Calculated properties

compound	space group	functional	mean atomic volume [Å³ per atom]
Mo3Co4Sn2	P-3m1	GGA-PBEsol	14.0